[r2SCAN meta-GGA] Sc3GaC (P63/mmc), on the lattice of Sc3GaO (remark: doubtful): density of states within about 0.2 eV of the Fermi energy = 0.300 states/eV per atom
[PBEsol+SOC] Zr3Co2In3 (P-62m): density of states within about 0.2 eV of the Fermi energy = 0.549 states/eV per atom
[HISS] Mo2ZrN (Cmmm): density of states within about 0.2 eV of the Fermi energy = 0.484 states/eV per atom, average electron speed at the Fermi level = 4.511 10⁵ m/s
[DFT-LDA] TiIrCoAl (F-43m), on the lattice of HfIrCoAl: density of states within about 0.2 eV of the Fermi energy = 0.605 states/eV per atom, average electron speed at the Fermi level = 2.675 10⁵ m/s, spin polarization around the Fermi energy = 22.07 %
[DFT-LDA] Hf2TaN2 (R3m): density of states within about 0.2 eV of the Fermi energy = 0.449 states/eV per atom
[AM05] Ti4Fe (I4/m), at 12 GPa: density of states within about 0.2 eV of the Fermi energy = 1.197 states/eV per atom
[DFT (PBEsol)] Nb4Mo (I4/m), -0.5% biaxial strain in the (001) plane: density of states within about 0.2 eV of the Fermi energy = 1.119 states/eV per atom, ΔE vs. the undeformed cell = 0.583 meV/atom, mean in-plane stress (negative in compression) = -1.245 GPa
[HSE06 hybrid DFT] IrAl (P3m1): density of states within about 0.2 eV of the Fermi energy = 0.428 states/eV per atom